Computed values

| formula | space group | case | functional | result |
|---|---|---|---|---|
| hexagonal MoPtTe4 | #187 | - | rVV10 | lattice constant a 3.717 Å; lattice constant c 13.52 Å |
| (11-20)-oriented rhombohedral GdInN2 surface | #166 | 7.0 Å thick film | GGA-PBE | computed band gap 0.00 eV |
| (11-20)-oriented rhombohedral PbSi9 surface | #160 | 7.9 Å thick film | GGA-PBE | density of states at the Fermi level 0.261 states/eV per atom |
| hexagonal Pd6Ge2Si | #174 | - | GGA-PBEsol | density of states within about 0.4 eV of the Fermi level 0.218 states/eV per atom |